Mn4FeNi5 (P4/mmm) by HSE => calculated bandgap 0.00 eV
FrInO2 (I-42d), (110) facet, 15.7 Å slab by HISS => CBM depth below vacuum 2.31 eV
VGaO3 (P63/mmc), (10-10) facet, 5.5 Å slab by HSE => magnetic moment 0.40 Bohr magnetons per atom
BeAg2SnSe4 (I-4), (100) surface, 14.7 Å film by HSE (remark: doubtful: it includes the strain energy of another functional's geometry) => surface energy per unit area 0.79 J m-2